Simulation summary

HSE predicts that Sr₂Cr₃As₂O₂ (space group I4/mmm, no. 139) has a calculated band-gap energy of 0.00 eV.
HSE06 with spin-orbit coupling where it matters, averaged at 300 K, over all directions gives Sc₂TeSe₂ (space group Immm, no. 71) a ⟨m_h*⟩ (HSE06) of 0.28 m_e.
r²SCAN predicts that a (103) slab of Sr-Pd-Ga compound SrPd₂Ga₅ (space group Immm, no. 71) has a r²SCAN adsorption energy of C of 3.085 eV.
r2SCAN+rVV10 predicts that the lutetium tungsten oxide LuWO₄ (space group P2/c, no. 13) has a K_0 of 184 GPa.
r²SCAN predicts that Cu2MgIn2S5 (space group I-42d) (elements: metals) has a minimum site-exchange energy of two unlike atoms of 0.31 eV.
r2SCAN+rVV10 predicts that a (10-10) slab of rubidium barium iodide Rb₄BaI₆ (space group R-3c, no. 167) has a surface energy γ of 0.21 J/m².
r2SCANh gives the strontium tantalum nitride Sr₂TaN₃ (space group C2/c, no. 15) a ΔE_f of -1.35 eV/atom.
r²SCAN predicts that a neutral vacant N site (Va_N) in zirconium titanium nitride Zr₂Ti₂N₃ (space group C2/m, no. 12) has a vacancy-induced change in total magnetic moment of 0.00 Bohr magnetons.
r²SCAN predicts that the Mg-Ag-Zn compound MgAg₇Zn₄ (space group P-1, no. 2) has a G-modulus of 28 GPa and a Young's modulus of 76 GPa.
r²SCAN predicts that Pb3TiO5 (space group Pnma) has a ΔE_f of -1.81 eV/atom.
r2SCAN+rVV10 gives A15 Mo₃Sn(310) surface a surface energy γ of 2.67 J/m².
r²SCAN predicts that the (001) surface of Sr2ZnTeO6 (space group C2/m) has a surface energy γ of 1.12 J/m².
r²SCAN gives Ru2Pt (space group R-3m) a mass per unit volume of 15.59 g/cm^3, an energy relative to competing phases of 26 meV per atom, an atomisation energy per atom of 6.09 eV/atom and an electronic density of states at the Fermi level N(E_F) of 1.15 per eV per atom.
r²SCAN predicts that the lithium lanthanum cobalt oxide LiLa₄CoO₈ (space group Cmmm, no. 65) has a net magnetization of 0.00 Bohr magnetons per atom.
the study of a defect in HSE06 (with r2SCAN+rVV10's lattice and size correction) gives Ta on Sr's site in Sr2SBr2 (space group P-3m1) a HSE06 donor charge transition level below the conduction band minimum of 1.66 eV and a HSE06 ionization energy of the deepest defect level, measured from the nearer band edge of 2.08 eV.
r²SCAN gives the actinium hafnium nitride AcHf₄N₆ (space group Cmcm, no. 63) a mass per unit volume of 11.71 g/cm^3, an energy relative to competing phases of -70 meV per atom, an atomisation energy per atom of 7.10 eV/atom and an electronic density of states at the Fermi level N(E_F) of 0.13 per eV per atom.
r²SCAN gives the nickel gold silicide Ni₄Au₂Si₇ (space group C2/m, no. 12) a G-modulus of 73 GPa and a Young's modulus of 191 GPa.
r2SCAN+U predicts that a (010) slab of manganese vanadium oxide MnV₂O₅ (space group Cmcm, no. 63) (on: cation) has an E_ads (H₂O, metal/metalloid ion site) of -1.52 eV, an E_ads (NH₃, metal/metalloid ion site) of -1.64 eV and a ΔΔE_ads(H₂O − NH₃) at a metal/metalloid ion site of 0.12 eV.
r²SCAN gives the strontium indium rhenium oxide SrInReO₆ (space group P-31c, no. 163) a V/N of 14.6 Å³ per atom.
r2SCAN+U, at the ground state's structure gives Y₂O₂(O₂) (space group C2/m, no. 12) an estimated energy separation from the Ce³⁺ 5d state to the conduction band minimum of 0.38 eV.
HSE gives BiCd2AlO6 (space group P21/c) a calculated smallest direct gap of 2.00 eV.
r²SCAN predicts that a (01-12) slab of Nb-W compound NbW₄ (space group R-3m, no. 166) has a surface energy γ of 3.63 J/m².
a learned potential, on slabs that it relaxed and DFT didn't predicts that the barium calcium oxide BaCa₂O₃ (space group P-3m1, no. 164) has an average surface energy of the equilibrium crystal shape from slabs relaxed with a machine-learned potential rather than DFT of 0.60 J/m², a relative area of the predominant {hkl} family on the equilibrium crystal shape (ECS), from MLIP-optimized slabs without DFT reoptimization of 99 %, a Wulff shape flatness (MLIP-relaxed slabs, no DFT relaxation) of 1, an elongation of the equilibrium crystal shape from slabs relaxed with a machine-learned potential rather than DFT of 1.019 and a Wulff shape sphericity (MLIP-relaxed slabs, no DFT relaxation) of 0.81.
r²SCAN predicts that a neutral Ga vacancy in LuPdGa (space group Pnma) (Ga-rich) has a formation energy E_f of 2.06 eV.
the study of a defect (r2SCAN, against HSE06's band edges) gives interstitial Mg in In3AlO6 (space group R-3) a formation energy of the defect with the Fermi level at mid-gap, under growth conditions that favour it of 0.52 eV and a formation energy of the interstitial with the Fermi level at midgap, referenced to the pure element of -2.65 eV.
r²SCAN gives AgCo7Ge8Te8 (space group P1) a mass per unit volume of 7.93 g/cm^3, an energy relative to competing phases of 76 meV per atom, an atomisation energy per atom of 3.61 eV/atom and an electronic density of states at the Fermi level N(E_F) of 0.26 per eV per atom.
r²SCAN gives ZnGeF₆ (zinc hexafluorogermanate) (space group Fm-3m, no. 225) a net magnetization of 0.00 Bohr magnetons per atom.
r²SCAN predicts that a neutral vacant Cd site (Va_Cd) in Mg-Pd-Cd compound Mg₂PdCd₂ (space group I4/mmm, no. 139) has a vacancy-induced change in total magnetic moment of 0.00 Bohr magnetons.
DD-r2SCANH predicts that cubic aluminum phosphide has a DD-r²SCANH direct–fundamental gap difference E_g,dir − E_g of 2.02 eV.
the study of doping limits (r2SCAN+rVV10, against HSE06's band edges) predicts that Cu₂InAlSe₃S (space group P1, no. 1) has an n-type pinning energy below the CBM of 0.48 eV and a p-type doping limit above the VBM of -0.15 eV.
r²SCAN predicts that Cr₅Ge₃C(10-10) surface (space group P6₃/mcm, no. 193) (slab: large) has a r²SCAN adsorption energy of S of -1.73 eV.
HSE06+D3 predicts that CuGa₂AsTe₂ (space group I-4m2, no. 119) has a ΔE_f of -0.35 eV/atom.